compound & space group & observed & theory & remark & result \\
\hline
HfMo$_6$S$_{14}$Br$_6$Cl$_6$ & R$\bar{3}$m, rhombohedral & - & HSE06 hybrid DFT & - & calculated minimum direct band gap 2.84 eV \\
BiSbS$_3$ & R3m, rhombohedral & - & r²SCAN+rVV10 & - & calculated minimum direct band gap 0.77 eV \\
Mg$_2$SnSe$_4$ (magnesium tin selenide) & Pnma, orthorhombic & - & HSE06 hybrid DFT & - & calculated minimum direct band gap 2.37 eV \\
Hf2TeS3 & R-3m & - & HSE06 hybrid DFT & - & calculated minimum direct band gap 0.46 eV; calculated SOC-corrected band gap 0.26 eV \\
NiAs-type magnesium telluride & - & MgTe (zincblende, F-43m): band gap = 3.4 eV (direct, low temperature) & r²SCAN+rVV10 & - & calculated minimum direct band gap 2.74 eV \\
Zn$_{12}$ScZrTi$_4$O$_7$N$_{11}$ & Pc, monoclinic & - & HSE06 hybrid DFT & - & calculated minimum direct band gap 3.18 eV; crystallographic density D$_x$ 5.15 g/cm^3; energy relative to the most stable decomposition products 68 meV atom⁻¹ \\
Cs2UO4 & Pbam & - & HSE06 hybrid DFT & - & calculated minimum direct band gap 4.09 eV \\
KYTe2 & R-3m & - & HSE06 hybrid DFT & - & calculated minimum direct band gap 3.02 eV; calculated SOC-corrected band gap 1.66 eV \\
Sr$_3$(CN$_2$)$_2$Te & Pnnm, orthorhombic & - & HSE06 hybrid DFT & - & calculated minimum direct band gap 3.17 eV; crystallographic density D$_x$ 3.73 g/cm^3 \\
LiSbTe$_2$ & R$\bar{3}$m, rhombohedral & - & r²SCANh & - & calculated minimum direct band gap 1.38 eV; calculated SOC-corrected band gap 1.01 eV; crystallographic density D$_x$ 5.59 g/cm^3; energy relative to the most stable decomposition products 30 meV atom⁻¹ \\
La$_2$MgSnO$_6$ (lanthanum magnesium tin oxide) & P2$_1$/c, monoclinic & - & HSE06 hybrid DFT & - & calculated minimum direct band gap 6.12 eV; calculated SOC-corrected band gap 5.87 eV \\
TbEr$_3$Br$_6$ (terbium erbium bromide) & P2/m, monoclinic & - & HSE06 hybrid DFT & 4f levels left out & calculated minimum direct band gap 1.31 eV \\